DFT (PBEsol) gives layered hexagonal MgMoN2 ((0001) in-plane biaxial strain of +3%, no out-of-plane cell relaxation) an average nearest-neighbor distance of 2.154 Å, a shortest bond length from N to its first coordination sphere of 2.141 Å and a longest N–neighbour distance in the first coordination sphere of 2.192 Å. DFT (PBEsol) predicts that LiNb3O8 in Cm, monoclinic has an incompressibility of 122 GPa. DFT-LDA gives ZrCdGa2 in P4/mmm, tetragonal (P = 1.5 GPa) an atomic volume of 17.0 Å^3/atom. DFT (PBEsol) predicts that Sc2BiSe in R-3m, rhombohedral has an incompressibility of 76 GPa.